First-principles data

formula  space group  functional  result
intermetallic Sr2CuGa3  Pmm2  DFT (r2SCAN)  volumetric mass density 4.997 g/cm^3; average distance from each atom to its closest neighbor 2.785 Å; lattice parameter a 4.290 Å; cell length b 4.587 Å; c lattice constant 7.566 Å; mean distance d_avg of the 3 nearest atoms from the Cu site 2.484 Å
strontium calcium gallium arsenide SrCa5Ga4As8  C2  hybrid DFT (HSE06)  volumetric mass density 4.315 g/cm^3; average distance from each atom to its closest neighbor 2.629 Å; lattice parameter a 13.13 Å; cell length b 10.20 Å; c lattice constant 6.703 Å; angle between the a and c axes of the conventional cell 91.40 °
indium aluminum phosphide In3AlP4  Pmm2  DFT (r2SCAN)  volumetric mass density 4.230 g/cm^3; average distance from each atom to its closest neighbor 2.462 Å; lattice parameter a 4.095 Å; cell length b 8.201 Å; c lattice constant 5.790 Å; mean distance d_avg of the 4 nearest atoms from the P site 2.511 Å
intermetallic Pd2PtCu  P4/mmm  DFT (r2SCAN)  volumetric mass density 13.80 g/cm^3; average distance from each atom to its closest neighbor 2.646 Å; lattice parameter a 2.736 Å; c lattice constant 7.576 Å; mean distance d_avg of the 12 nearest atoms from the Cu site 2.656 Å
sodium aluminum zirconium oxide NaAlZrO4  I-4  DFT (r2SCAN)  volumetric mass density 2.994 g/cm^3; average distance from each atom to its closest neighbor 1.877 Å; lattice parameter a 5.270 Å; c lattice constant 8.194 Å; mean distance d_avg of the 4 nearest atoms from the Zr site 1.968 Å
intermetallic Sc9NiPd2  Immm  DFT (r2SCAN)  volumetric mass density 4.506 g/cm^3; average distance from each atom to its closest neighbor 2.742 Å; lattice parameter a 4.869 Å; cell length b 10.01 Å; c lattice constant 10.23 Å; average distance d_avg from Ni to the 8 nearest atoms 2.796 Å
Hf2TiS4Se2  Cm  r²SCAN+D3(BJ)  volumetric mass density 5.720 g/cm^3; average distance from each atom to its closest neighbor 2.490 Å; lattice parameter a 6.231 Å; cell length b 10.81 Å; c lattice constant 5.955 Å; angle between the a and c axes of the conventional cell 90.38 °
BaIr2Sb2  I4/mmm  DFT-PBEsol  volumetric mass density 10.54 g/cm^3; average distance from each atom to its closest neighbor 2.785 Å; lattice parameter a 4.211 Å; c lattice constant 13.60 Å; mean distance d_avg of the 4 nearest atoms from the Ir site 2.602 Å
Li4Al4SiGe3  P-43m  DFT-PBEsol  volumetric mass density 3.025 g/cm^3; average distance from each atom to its closest neighbor 2.563 Å; lattice parameter a 5.939 Å; average distance d_avg from Ge to the 8 nearest atoms 2.574 Å; average distance d_avg from Si to the 8 nearest atoms 2.565 Å
intermetallic Hf4Nb4InGa  Cmmm  DFT (r2SCAN)  volumetric mass density 10.77 g/cm^3; average distance from each atom to its closest neighbor 2.914 Å; lattice parameter a 4.832 Å; cell length b 16.78 Å; c lattice constant 4.831 Å; mean distance d_avg of the 8 nearest atoms from the Ga site 2.979 Å
barium gallium oxide Ba3GaO  Pm-3m  DFT (r2SCAN)  volumetric mass density 5.172 g/cm^3; average distance from each atom to its closest neighbor 2.938 Å; lattice parameter a 5.427 Å; mean distance d_avg of the 12 nearest atoms from the Ga site 3.837 Å
SrLaPS  R3m  hybrid DFT (HSE06)  volumetric mass density 4.311 g/cm^3; average distance from each atom to its closest neighbor 2.993 Å; lattice parameter a 4.288 Å; c lattice constant 21.01 Å; mean distance d_avg of the 6 nearest atoms from the P site 3.005 Å
intermetallic W7Ir  C2/m  DFT (r2SCAN)  volumetric mass density 19.52 g/cm^3; average distance from each atom to its closest neighbor 2.693 Å; lattice parameter a 5.483 Å; cell length b 8.881 Å; c lattice constant 5.483 Å; angle between the a and c axes of the conventional cell 109.5 °
VAl2F4  I4/mmm  DFT-PBEsol  volumetric mass density 2.492 g/cm^3; average distance from each atom to its closest neighbor 1.825 Å; lattice parameter a 3.818 Å; c lattice constant 16.54 Å
intermetallic TaVPt6  Cmmm  DFT (r2SCAN)  volumetric mass density 19.15 g/cm^3; average distance from each atom to its closest neighbor 2.749 Å; lattice parameter a 5.522 Å; cell length b 7.974 Å; c lattice constant 5.523 Å; average distance d_avg from V to the 12 nearest atoms 2.777 Å
calcium zinc oxide CaZnO2  Cmcm  hybrid DFT (HSE06)  volumetric mass density 4.552 g/cm^3; average distance from each atom to its closest neighbor 2.068 Å; lattice parameter a 3.197 Å; cell length b 10.96 Å; c lattice constant 5.722 Å; mean distance d_avg of the 6 nearest atoms from the Ca site 2.434 Å